DFT-r2SCAN predicts that an In atom (bonded to 6 O; 3.70 Å from the defect) at an O vacancy (charge +2; the missing O was bonded to 2 Ga and 1 Zn; nearest metals Ga at 1.9 Å, Ga at 2.0 Å, Zn at 2.7 Å, Zn at 2.8 Å and Zn at 3.2 Å) in amorphous InGaZnO4 quenched at 3 K/ps (remark: such values missed their lab check, which had only other elements; a learned potential made the glass) has a ¹¹⁵In quadrupole coupling C_Q (eQV_zz/h) of 178 MHz and an electric field gradient asymmetry parameter of 0.57.